First-principles data

CoBaSe2 (space group C2/c, No. 15) by r2SCAN+rVV10 → maximum magnetic moment on an individual atom 2.16 Bohr magnetons, magnetisation μ0M 0.00 T, energy of the lowest non-ferromagnetic order relative to the ferromagnetic state -125 meV per magnetic atom
TiZr2N (space group Cmcm, No. 63) by r2SCAN → mass density 6.10 g cm⁻³, signed distance to the hull of all other phases (positive above) 115 meV atom⁻¹, energy of cohesion 6.16 eV/atom, density of states at the Fermi level 0.54 per eV per atom
TaInCd2O6 (space group P21/c, No. 14) by HSE06 → theoretical minimum direct energy gap 3.77 eV, mass density 8.38 g cm⁻³, signed distance to the hull of all other phases (positive above) 25 meV atom⁻¹
Os3Ru3Pa2B4(10-11) slab (space group P6/mmm, No. 191) by r2SCAN → γ_surf 2.53 J/m^2
V2MgN4 (space group R-3m, No. 166) by r2SCAN+rVV10 → ΔEf -0.91 eV/atom
SrRh2As2 (space group P21/c) by r2SCAN → mass density 7.28 g cm⁻³, signed distance to the hull of all other phases (positive above) -25 meV atom⁻¹, energy of cohesion 4.58 eV/atom, density of states at the Fermi level 0.319 per eV per atom
Pt2SrAs2 (space group P4/nmm, No. 129) by r2SCAN → V/N 20.0 Å³/atom
MgSiN2 (space group P41212, No. 92) by r2SCAN → V/N 10.8 Å³/atom